formula  symmetry  case  method  remark  result
LiLa2FeO6  R-3  substitutional Pd on the Fe site, 1 in 4  PBE0-1/3  not the ground state; doubtful  computed maximum gap around the Fermi energy 2.064 eV
In5GaP5As  Pmm2  neutral P vacancy defect (site 4 of 5), 24-atom cell  WC  doubtful: the moment doesn't fit the electron count, so bands are partly filled on this k-mesh  computed maximum gap around the Fermi energy 0.264 eV; computed HOMO-LUMO energy gap ΔE_HL 0.000 eV
KCuTe  P-6m2  -  HSE06  -  computed maximum gap around the Fermi energy 1.562 eV; computed HOMO-LUMO energy gap ΔE_HL 1.562 eV
MgBe2S3  Cc  substitutional Se on the S site (next to 2 Be), 1 in 18  HSE06  -  computed maximum gap around the Fermi energy 4.050 eV; computed HOMO-LUMO energy gap ΔE_HL 4.050 eV